| Compound | Symmetry | Case | Method | Remark | Result |
|---|---|---|---|---|---|
| L10 NiCu | - | (110) slab, film thickness 10.5 Å | DFT (LDA) | doubtful | density of states within about 0.2 eV of the Fermi level 1.344 states/eV per atom |
| wurtzite MgTe | P63mc | (10-10) surface, 15.8 Å film | PBE+D3(BJ) | - | ionization energy 5.77 eV |
| ZnSiN2 | No. 166 | - | DFT-PBE | - | lattice constant a 2.842 Å; lattice constant c 15.08 Å; density 5.738 g/cm³; mean distance to the nearest neighbour 2.002 Å; mean distance from Zn to its 6 nearest neighbours 2.224 Å |
| Si7Ge | Cm | neutral Si-on-Ge antisite, 32-atom cell, Si-rich | MS2 | doubtful: it includes the strain energy of another functional's geometry | defect formation energy 0.15 eV |
| Ni2InSb | No. 31 | - | MACE-MPA-0 (machine-learned potential) | - | bulk modulus 93 GPa |
| Li3CrO4 | No. 31 | F_O (site 2 of 3), 6.25% F doping | DFT-PBEsol | - | lattice constant a 6.289 Å; lattice constant b 5.438 Å; lattice constant c 4.871 Å; mean distance from the doped site to its nearest neighbour 1.906 Å; change in volume per atom 0.098 % |
| HfTiSe4 | Pc | N substituting for Se (site 3 of 4), 1 in 16 | DFT-r2SCAN | - | substitution energy 1.12 eV |
| CaMg7Si4 | No. 215 | - | DFT-PBEsol | - | calculated widest gap near the Fermi level 0.318 eV; calculated gap between filled and empty levels 0.318 eV |
| Sc3InAlN5 | Imm2 | (010) surface, 6.7 Å film | DFT-PBEsol | - | surface energy 1.13 J/m2 |
| Cu3Ni3Se5S | No. 156 | - | SevenNet-l3i5 (machine-learned potential) | - | bulk modulus 74 GPa |
| Mn2NH | No. 166 | V_H (q = 0), 28 atoms/cell | DFT-PBE | - | mean outward shift of the defect site's first shell of neighbours 0.006 Å; largest shift of a host atom 0.012 Å |
| Ga4AlP2As3 | No. 160 | - | PET-OMat-S (machine-learned potential) | - | energy of formation -0.40 eV/atom |
| O1-LiTiS2 | - | - | DFT-PBE | doubtful: it includes the strain energy of another functional's geometry | energy of formation -1.44 eV/atom |
| Bi3SbSeTe5 | No. 8 | (010) slab, film thickness 8.6 Å | DFT (LDA) | - | mean distance to the nearest neighbour 2.817 Å; distance between the film's outermost nuclei 6.744 Å; shortest distance between two atoms 2.664 Å |
| W2MoSi6 | No. 12 | (100) slab, film thickness 17.8 Å | PET-MAD-S 1.6 (machine-learned potential) | - | surface energy 2.49 J/m2 |
| ordered In0.25Ga0.75Sb | No. 215 | - | DFT-r2SCAN | - | volume 30.4 Å³/atom |
| NbP | No. 109 | (110) slab, film thickness 4.7 Å | DFT-r2SCAN | - | surface energy 2.08 J/m2 |
| RuCoPd2Si8 | No. 166 | - | DFT-PBEsol | - | volume 14.8 Å³/atom |
| Mg3ZnO4 | Pm-3m | neutral O vacancy (next to 6 Mg), 32-atom cell | HSE06@PBE | - | calculated widest gap near the Fermi level 2.363 eV; calculated gap between filled and empty levels 2.363 eV |
| Ni2Ge | No. 194 | (11-20) slab, film thickness 4.0 Å | DFT-PBEsol | - | density of states within about 0.2 eV of the Fermi level 1.064 states/eV per atom |
| Si4Ge3C | No. 215 | P_Ge, sublattice concentration 1/12 | DFT-PBE | - | density of states within about 0.4 eV of the Fermi level 0.131 states/eV per atom |
| ordered Mg0.5Zn0.5O | No. 12 | (010) slab, film thickness 4.6 Å | SevenNet-0 (machine-learned potential) | - | surface energy 1.91 J/m2 |
| Co2Ni3 | No. 71 | (001) slab, film thickness 6.1 Å | DFT-PBEsol | - | net moment 1.15 μB/atom |
| CuZnO2 | P3m1 | - | MACE-MPA-0 (machine-learned potential) | - | shear modulus (Hill average) 23.15 GPa; Young's modulus (Hill average) 65.45 GPa; elastic constant C11 164.2 GPa; elastic constant C12 123.4 GPa; elastic constant C13 96.84 GPa; elastic constant C33 173.1 GPa |
| Ga3P2As | No. 119 | (100) slab, film thickness 7.8 Å | vdW-DF-C09 | doubtful: it includes the strain energy of another functional's geometry | surface energy 0.94 J/m2 |
| Ir2NbVO8 | No. 47 | - | DFT-PBEsol | - | lattice constant a 3.069 Å; lattice constant b 6.437 Å; lattice constant c 6.478 Å |
| Ti4S2Se3Te3 | No. 156 | Sb_Te (site 3 of 3), sublattice concentration 1/9 | DFT (LDA) | doubtful: it includes the strain energy of another functional's geometry | substitution energy 0.77 eV |
| ordered Sn0.5Si0.5O2 | No. 20 | (110) slab, film thickness 15.3 Å | DFT-PBEsol | - | surface energy 0.50 J/m2 |
| CoNiAl2 | No. 4 | (100) slab, film thickness 13.8 Å | DFT (LDA) | - | density of states within about 0.2 eV of the Fermi level 0.690 states/eV per atom |
| Al4P3N | No. 215 | - | DFT-PBE | - | hole mass (harmonic mean over directions) 0.408 m_e; shear modulus (Hill average) 55.78 GPa; Young's modulus (Hill average) 140.1 GPa; highest zone-centre vibration of the computed cell 491.8 cm⁻¹; energy of mixing from AlN and AlP in the F-43m structure 181.3 meV/atom; Poisson's ratio (Hill average) 0.256 |
| Ge2PBr | No. 31 | - | DFT (LDA) | without LO-TO splitting | top optical phonon 371 cm-1 |
| MnFe5 | C2/m | - | MEAM (force field) | - | lowest optical phonon at the zone centre (negative if imaginary) 120.5 cm⁻¹ |